Crystal	Symmetry	Case	Theory	Remark	Result
clean Ge(100)-p(2×2) with buckled dimers	-	N atom (in C8H24N4Ta; bonded to 2 C and Ta, and to Ge of the surface) of the adsorbed product of the step Ta(NMe2)5 → Ta(NMe2)4* + NMe2*, surface concentration Γ = 0.78 nm⁻²	PBEsol ΔSCF on r2SCAN+rVV10 geometries	not checked against measurements; the product may have lower forms	N 1s BE shift, ref. N bonded to 2 C and Ta in gaseous Ta(NMe2)5, averaged over 5 such atoms 1.29 eV
a shorted capacitor of polar (Pca21) ZrO2 (001) between Ti-ended TiN(111) electrodes	-	8 cation planes thick, rock-salt TiN strained to fit the film, abrupt single-domain model, polarization counted from cubic fluorite, with 1/2 N added for each outermost cation at its top interface, polarized toward the top interface, at the interface that the polarization points away from	r2SCAN+rVV10	not checked against measurements	interfacial separation (outermost film cations to first electrode plane) 2.78 Å; corrugation of the electrode plane nearest the film 0.18 Å; Bader charge per unit area of the electrode half nearer the interface 5.95 e/nm²; average atoms-in-molecules (AIM) charge q(O) of the film's outermost oxygen -1.41 e; max. height of film O above the film's terminating cation layer 1.65 Å
HfZrO4	P-1	Sr on Hf's site, an ordered alloy	r2SCAN	-	Q_Bader(Sr), q = 0 1.58 e; Q_Bader(Sr), q = -2 1.57 e
3C-SiC	F-43m, no. 216	substitutional vanadium on the carbon site, charge state +1, 2 unpaired electrons, off-site V resembling a vacancy-interstitial pair, free-carrier scattering neglected, defect concentration 1 × 10²⁰ cm⁻³	r2SCAN + T-matrix and Boltzmann transport	this method missed its lab check on dopants that give free carriers; the defect's scattering is probably a little low; leaves out scattering by the defect's spin or reorientation; may not be converged in the phonon mesh	phonon thermal conductivity at 300 K with mean free paths limited to 20 nm by boundary scattering 25.0 W m⁻¹ K⁻¹; phonon thermal conductivity at 300 K with mean free paths limited to 100 nm by boundary scattering 46.0 W m⁻¹ K⁻¹; phonon thermal conductivity at 300 K with mean free paths limited to 1000 nm by boundary scattering 67.9 W m⁻¹ K⁻¹
cubic In2O3	-	nearest-neighbor O_i–Zr_In pair, charge 0, spin 1/2, on the In site with 6 O at a mean 2.19 Å, about C1 symmetry, nucleus: In with 6 O at 2.12 to 2.27 Å, 2.59 Å from the atom with the most spin	DD-PBE0 on HSE06 geometries	this charge is never the stable one; the isotropic part lacks core polarization	¹¹⁵In isotropic hyperfine constant -80.8 MHz; ¹¹⁵In dipolar hyperfine coupling T (A∥ = A_iso + 2T) 2.65 MHz
monoclinic Ga2O3	-	nearest-neighbor Sn_Ga–Fe_Ga pair, charge +1, spin 5/2, on the Ga site with 6 O at a mean 2.00 Å and the Ga site with 6 O at a mean 2.00 Å, about C1 symmetry, nucleus: Fe with 6 O at 1.93 to 2.18 Å, part of the defect and with the most spin	r2SCAN on HSE06 geometries	-	Voronoi spin population of the atom 4.190 electrons
gas-phase proton-transfer reaction B(CH3)3 + HBr → BBr(CH3)2 + CH4	-	-	transition-state theory with Eckart tunneling on PBE0-D3(BJ)//ωB97X-D3(BJ)	the same calculation in ωB97M-V missed its lab check on rates	log10 k at 100 °C (high-pressure limit, k in cm³ molecule⁻¹ s⁻¹) -21.0; log10 k at 200 °C (high-pressure limit, k in cm³ molecule⁻¹ s⁻¹) -19.4; log10 k at 300 °C (high-pressure limit, k in cm³ molecule⁻¹ s⁻¹) -18.3; log10 k at 400 °C (high-pressure limit, k in cm³ molecule⁻¹ s⁻¹) -17.4
a parallel bilayer of MgCl2 on SnS2 in AbC BcA stacking	-	sites lettered from the bottom, anions in capitals, strained to a common lattice	rev-vdW-DF2	not checked against measurements	valence band edge referenced to the upper vacuum level -6.819 eV; EC − E_vac,top -5.357 eV
a shorted capacitor of polar (Pca21) HfO2 (001) between Mo(110) electrodes	-	8 cation planes thick, bcc Mo strained to fit the film, abrupt single-domain model, polarization counted from cubic fluorite, with 1 O added for each outermost cation at its top interface	PBEsol on r2SCAN+rVV10 geometries	not checked against measurements; an energy is sensitive to the k-mesh	energy of the up-polarized state relative to the down-polarized state -0.30 J m⁻²
MoCl2F3···HF precursor complex on the gas-phase protolysis pathway to MoClF4 + HCl	-	doublet state	ωB97X-D3(BJ)	-	r_Mo–Cl (bond cleaved in the reaction) 2.32 Å; MBO of the Mo–Cl bond that breaks in the reaction 1.03; r_H–F (bond cleaved in the reaction) 0.94 Å; MBO of the H–F bond that breaks in the reaction 0.90; Mo–F distance (bond formed in the reaction) 2.40 Å; Mo–F Mayer BO (bond made in the reaction) 0.22
an O vacancy with added F near the interface of amorphous SiO2 on monolayer MoS2	-	1.8 Å into the amorphous SiO2 from interface 1	HISS	one site in one model; shallow levels aren't counted; includes a wider rearrangement of the stack	stable charge q (EF at the ML MoS2 VBM) 1 e; most stable charge state for EF at the CBM of single-layer MoS2 0.00 e
Zr	P63/mmc, no. 194	Mn on Zr's site at the I2 stacking fault on (0001)	PBEsol on r2SCAN geometries	not checked against measurements	E_seg at the site nearest the fault plane, negative for binding 0.013 eV; segregation energy at the lowest-energy site near the fault (negative = bound) -0.079 eV
indium on the silicon site near the interface of a-SiO2 on a-InGaZnO4	-	5.5 Å from interface 1 in a-SiO2, coordinated by 4 O	TASK	one site in one model; one charge is only metastable; involves a charge at which the stack's own anions bond to each other; the same calculation in HSE06 missed its lab check	defect level (+1/0) above EV of a-InGaZnO4 -0.60 eV
gaseous SnCl4(OMe2)	-	name: tetrachloro(dimethyl ether)tin	binary-encounter-Bethe (BEB) theory on G0W0 levels//ωB97X-D3(BJ)	not checked against measurements	electron energy E_max at peak ionization cross section 70 eV
bare cubic TaN(100), distorted	-	F atom (bonded to Ta of the surface; F-surface Ta 1.88 Å) of reacted hexafluorobutadiene (split into C4F2 (on N and Ta) and 4 × F (on Ta)), coverage 0.65 per nm²	RPBE ΔSCF on r2SCAN+rVV10 geometries	not checked against measurements; the thin slab distorts; the surface is metastable, as it has a lower form; the slab is probably too thin, so it may be 0.4 eV off; other products may be lower	ΔEB(F 1s) + Φ(adsorbate-free surface), relative to gaseous C4F6 F bonded to C at 1.31 Å -6.78 eV
amorphous Ga-Zn oxide (Ga:Zn = 1:1)	-	O atom (bonded to 3 Ga and 1 Zn at 1.87 to 2.27 Å), defect-free, quenched sample 4	HSE06 on r2SCAN geometries	such values missed their lab check; a learned potential made the glass	electric quadrupole coupling constant C_Q of the O-17 nucleus 3.20 MHz
amorphous InGaZnO4 with 6.9 OH/nm²	-	band of the Ga-O stretch of O bonded to Ga and Si (mixed with the Si-O stretch of O bonded to Ga and Si; one mode per cell) at the reacting site before the step O-SiH3* + H2O → O-SiH2(OH)* + H2 (earlier: SiH3(NiPr2) binds at O-H and loses NiPr2 as HNiPr2), simulation cell of 1.2 nm²	rev-vdW-DF2	one small patch, and a learned potential made the glass	average length of the bonds undergoing the stretching vibration 1.806 Å
reactant complex of the gas-phase oxidative addition NbCp(CO)3 + CH3CH2I → Nb(C2H5)CpI(CO)3	-	S = 0	ωB97M-V//ωB97X-D3(BJ)	not checked against measurements	enthalpy relative to the separated reactants at 298 K -96.7 kJ/mol
adsorbed SiCH3 on CoSi(100) (mixed Co/Si termination, N precoverage 6.8 nm⁻²)	-	cell cross-section 1.17 nm^2	rev-vdW-DF2	this method missed its lab check on clean surfaces; the surface itself rearranges; the layer rearranges into a lower form than its reference; may include a further rebuilding of the surface	formation energy relative to CH4(g), SiH4(g) and H2(g) -0.47 eV; change in adsorbate binding energy from the clean surface (positive = weakened, negative = strengthened) -0.13 eV
heavily vanadium-doped 3C-SiC (F-43m, doping concentration 1.5×10²¹ cm⁻³, 3.12% C-site substitution)	-	without spin-orbit coupling, r2SCAN cell size and shape kept as before doping, periodically spaced neutral dopants, local point group 3m	TASK on r2SCAN geometries	not checked against measurements; the valence band edge is ill-defined	theoretical centroid of the lowest majority-spin in-gap impurity band above the VBM 0.29 eV; theoretical minimum energy of the lowest spin-majority impurity band in the band gap, measured from the valence band maximum 0.10 eV; theoretical lowest majority-spin in-gap IB top above the VBM 0.45 eV; occupation of the lowest in-gap majority-spin impurity band 100 %; percentage of the lowest majority-spin impurity band in the gap residing on V 47 %; V-neighbor weight of the lowest impurity band in the majority-spin gap 17 %
surface-bound CH3C(CH3)NCCH3 on aluminum-terminated Ni2Al3(10-11)	-	-	rev-vdW-DF2	this method missed its lab check	formation energy relative to CH4(g), NH3(g) and H2(g) 3.56 eV
Al2Pt	Fm-3m, no. 225	F trapped at a vacancy of Al, F with 2 Al neighbors, one Pt vacates its site to form the antisite Pt_Al	RPBE on rescaled r2SCAN geometries	not checked against measurements; the lowest interstitial has a host atom off its site, which may take a high barrier to reach; in the undisturbed crystal it would dissolve less, bind to vacancies more strongly and perhaps move faster	binding energy of interstitial fluorine to the vacancy excluding ZPE (positive for attraction) 0.37 eV; F–vacancy binding energy (relative to interstitial F, positive for attraction, with r2SCAN ZPE correction) 0.36 eV
a 4-atom Nb cluster on monolayer WS2	-	unreacted with the surface	HSE06+D3(BJ)//r2SCAN+rVV10	the same calculation in r2SCAN+rVV10 missed its lab check	ΔE(upright or heaped − flat-lying) -0.91 eV
monoclinic ZrO2	-	nearest-neighbor Ge_Zr–Cl_O pair, charge 0, spin 1/2, on the O site with 3 Zr at a mean 2.09 Å, about C1 symmetry, nucleus: Zr with 6 O at 2.05 to 2.24 Å and 1 Cl at 2.44 Å, 4.57 Å from the atom with the most spin	PBEsol on HSE06 geometries	this charge is never the stable one; the isotropic part lacks core polarization	b(⁹¹Zr) (axial hf coupling, A∥ = a + 2b) -2.19 MHz